DFT results

1. WMo3S6Se2 (Cm), at 6 GPa: PBE+D3(BJ) calculated smallest direct gap 1.298 eV
2. corundum-type Ga2O3, -3% biaxial strain in the (0001) plane: HSE06@PBE calculated smallest direct gap 4.990 eV; vs measured: unstrained Ga2O3 (α (corundum), R-3c): smallest direct gap = 5.3 eV
3. GaB7N8 (Imm2): rev-vdW-DF2 calculated smallest direct gap 1.786 eV
4. CdSb (Pbca, No. 61), -1.5% biaxial strain in the (001) plane: PBE+D3 calculated smallest direct gap 0.381 eV